Simulation summary

r²SCAN ΔSCF on r²SCAN+rVV10 geometries predicts that a surface Ru atom (bonded to 6 Al and 4 Ru, and to 2 C of the adsorbate; 0.2 Å above the adsorbate-free surface's top heavy atom; one of 2 alike) beside intact adsorbed CpH on bare RuAl(110) (coverage 1.00 per nm²) (remark: its lab check passed, but had no case like this) has a XPS chemical shift of Ru 3d5/2 from the substrate component of 0.30 eV, an initial-state contribution to the substrate-referenced ruthenium 3d5/2 binding-energy shift of 0.27 eV and a screening component of the substrate-referenced ruthenium 3d5/2 binding-energy shift of 0.03 eV.